| compound | symmetry | system | method | result |
|---|---|---|---|---|
| Mg3Cu4Ga | I4/mmm, #139 | - | r²SCAN | density 5.699 g/cc; average nearest-neighbor distance 2.625 Å; lattice parameter along the a axis 4.337 Å; c-axis lattice parameter 12.30 Å; mean bond length between the Ga site and its 8 nearest neighbours 2.603 Å |
| barium indate | C2/m, #12 | - | r²SCAN | density 6.273 g/cc; average nearest-neighbor distance 2.202 Å; lattice parameter along the a axis 11.83 Å; unit-cell edge length b 4.357 Å; c-axis lattice parameter 6.355 Å; angle β between the conventional lattice vectors a and c 109.2 deg |
| GaSc2N3 | Cmcm, #63 | ordering with Cmcm symmetry, 44% of pairs unlike | r²SCAN | density 4.409 g/cc; average nearest-neighbor distance 2.035 Å; lattice parameter along the a axis 3.551 Å; unit-cell edge length b 19.00 Å; c-axis lattice parameter 4.503 Å |
| Ag2CdGeS3Te | Pm, #6 | - | HSE | density 5.103 g/cc; average nearest-neighbor distance 2.395 Å; lattice parameter along the a axis 6.983 Å; unit-cell edge length b 8.444 Å; c-axis lattice parameter 7.179 Å; angle β between the conventional lattice vectors a and c 106.2 deg |
| Nb3CrAl2B2 | P3m1, #156 | - | GGA-PBEsol | density 5.976 g/cc; average nearest-neighbor distance 2.305 Å; lattice parameter along the a axis 3.109 Å; c-axis lattice parameter 13.49 Å; mean bond length between the B site and its 6 nearest neighbours 2.171 Å |
| NbTiSn2Se8 | C2/m, #12 | - | r²SCAN | density 5.399 g/cc; average nearest-neighbor distance 2.615 Å; lattice parameter along the a axis 13.11 Å; unit-cell edge length b 7.746 Å; c-axis lattice parameter 7.336 Å; angle β between the conventional lattice vectors a and c 123.5 deg |
| Nb3TaO8 | Pmmm, #47 | - | r²SCAN | density 6.901 g/cc; average nearest-neighbor distance 2.006 Å; lattice parameter along the a axis 2.892 Å; unit-cell edge length b 6.986 Å; c-axis lattice parameter 6.999 Å; mean bond length between the Ta site and its 6 nearest neighbours 2.033 Å |
| AuPTe2 | Pm, #6 | - | r2SCAN+D3(BJ) | density 7.041 g/cc; average nearest-neighbor distance 2.396 Å; lattice parameter along the a axis 5.649 Å; c-axis lattice parameter 6.058 Å; angle β between the conventional lattice vectors a and c 112.6 deg; average distance from the Te site to the atoms in its nearest-neighbour shell 2.513 Å |
| La2LuAg | I4/mmm, #139 | - | GGA-PBEsol | density 8.303 g/cc; average nearest-neighbor distance 3.186 Å; lattice parameter along the a axis 5.170 Å; c-axis lattice parameter 16.78 Å; mean bond length between the Lu site and its 4 nearest neighbours 3.041 Å |
| SrCo3V4O12 | Im-3, #204 | - | r²SCAN | density 5.507 g/cc; average nearest-neighbor distance 1.983 Å; lattice parameter along the a axis 7.356 Å; mean bond length between the Sr site and its 12 nearest neighbours 2.626 Å |
| GdGa2Sb | P4/mmm, #123 | - | GGA-PBEsol | density 8.137 g/cc; average nearest-neighbor distance 3.099 Å; lattice parameter along the a axis 4.449 Å; c-axis lattice parameter 4.315 Å; mean bond length between the Gd site and its 12 nearest neighbours 3.114 Å |
| VFePdNi | P2/m, #10 | - | GGA-PBEsol | density 9.197 g/cc; average nearest-neighbor distance 2.543 Å; lattice parameter along the a axis 4.512 Å; unit-cell edge length b 2.582 Å; c-axis lattice parameter 4.530 Å; angle β between the conventional lattice vectors a and c 111.5 deg |